Simulation summary

1. AlH2(dmap) adsorbed on Al-terminated θ-CuAl2(001), dmap: 1-dimethylamino-2-propoxide: rev-vdW-DF2 zero-point energy change on adsorption (ΔZPE) 0.05 eV, adsorbate net charge from Bader charge analysis -0.84 e, work function change upon adsorption at one adsorbate per 1.46 nm² -1.28 eV, highest-frequency harmonic mode of the adsorbate 3053 cm⁻¹
2. NbC (Fm-3m), dissolved Al, rich limits set by the pure elements or spontaneous vacancies, ignoring other compounds: r2SCAN (remark: not checked against measurements; this route is in doubt) equilibrium interstitial diffusion activation energy Q in the Nb-rich limit, measured from its lowest-energy site 8.72 eV, equilibrium interstitial diffusion activation energy Q in the C-rich limit, measured from its lowest-energy site 8.78 eV
3. α-cristobalite SiO2(101) with 4.9 single silanols per nm², band of the rock of CH3 bonded to N (the 2nd highest in wavenumber of 3 such; one mode per cell) at the reacting site after the step O-H* + Mo(NtBu)2(NMe2)2 → O-Mo(NtBu)2(NMe2)* + HNMe2, 1.6 nm² cell: r2SCAN+rVV10 (remark: not checked against measurements; the product may have lower forms) out-of-plane IR intensity per cell 1.0 km/mol
4. reaction of NbF₅ with HCl to form NbClF₄ and HF in the gas phase: CCSD(T)//ωB97X-D3(BJ) (remark: the same calculation in ωB97M-V missed its lab check on activation energies; the saddle lies below the separated products; its basis overbinds saddles with such heavy atoms, so the barrier is probably too low) enthalpy of activation at 298 K (singlet pathway, from separated reactants) 25.4 kJ mol⁻¹
5. α-aluminum oxide, nickel substitutional on aluminum (NiAl), charge +1, no free-carrier scattering, 1e20 defects/cm³, 300 K, relaxation-time approximation: HSE06 (partly with r2SCAN force constants) + T-matrix and Boltzmann transport (remark: the same calculation in r2SCAN missed its lab check on dopants that give free carriers; the defect's scattering is probably a little low) 50% accumulation frequency of the lattice thermal conductivity 4.6 THz, phonon mean free path (MFP) at which cumulative κ reaches 50% of the total 56 nm
6. the gas-phase dissociative electron attachment e⁻ + CBrI2 → CBrI⁻ + I: B2GP-PLYP-D3(BJ)//ωB97X-D3(BJ) (remark: not checked against measurements) thermochemical threshold E_th(0 K) -0.18 eV
7. wurtzite ZnO (P63mc), Bi on Zn's site, charge +1, no free-carrier scattering, 1e20 defects/cm³: r2SCAN + T-matrix and Boltzmann transport (remark: this method missed its lab check on dopants that give free carriers; the defect's scattering is probably a little low; the longest shear waves are probably too slow) average defect scattering rate of 0.5 THz phonons from the force-constant difference alone 0.32 ns⁻¹, average defect scattering rate of 1 THz phonons from the force-constant difference alone 4.9 ns⁻¹
8. interstitial N₂ in amorphous In-Ga-O (In:Ga = 1:5), charge 0, as an N2 molecule, with N bonded to no metal, and N bonded to no metal: r2SCAN (remark: a learned potential made the glass) d(N–N) 1.093 Å, highest harmonic frequency from a partial Hessian of the defect atoms only 2403 cm⁻¹, average Bader effective charge of the N in question -0.04 e
9. reaction Ti(N(CH3)2)4* → Ti(CH3NCH2)(N(CH3)2)3* + H* on Si-terminated C49-TiSi2(021) (axes a < c < b): r2SCAN+rVV10//rev-vdW-DF2 (remark: the same calculation in rev-vdW-DF2 missed its lab check) activation energy (E_a) relative to the adsorbed reactant state 1.10 eV, E_a,app (from the gas-phase reactant) -0.96 eV
10. interstitial H near the interfaces of SiO₂ on 4H-SiC(0001) and (000-1), 4.6 Å into the 4H-SiC from interface 1, the Si face, (0001), of 4H-SiC against SiO2, bonded to 1 C + 1 Si at charge +1, bonded to 3 Si at charge -1: HISS (remark: one site in one model; a metastable level in HSE06; its depth differs with its charge; the same calculation in HSE06 missed its lab check) thermodynamic transition level ε(0/-1) relative to the 4H-SiC valence band maximum 1.56 eV
11. nickel monoaluminide (Pm-3m, No. 221), unsupported (100) film with a thickness of 1.29 nm, made, 9 atomic layers, both faces Al-terminated, with 6.1 F atoms/nm² adsorbed in an ordered layer on the top face, 300 K, current along [011]: r2SCAN (remark: not checked against measurements) ballistic electrical conductance per unit transverse length 16.1 G₀/nm, area-normalized ballistic conductance 0.968 ×10¹⁵ S/m², area-normalized ballistic conductance relative to bulk 0.941, ratio of electrical conductivity to that of the bulk for a common constant relaxation time 0.855, ballistic conductance relative to the clean film along the same crystal direction 1.02
12. the reaction CNH2* → CNH* + H* on Co(0001): harmonic transition-state theory on r2SCAN+rVV10//rev-vdW-DF2 (remark: the same calculation in rev-vdW-DF2 missed its lab check on barriers) log10 k_f(200 °C) in s⁻¹ 1.4, log10 k_f(300 °C) in s⁻¹ 3.3, log10 k_f(400 °C) in s⁻¹ 4.6, log10 of the reverse rate coefficient in s⁻¹ per surface site at 300 °C, for unit coverages of the reacting species 2.3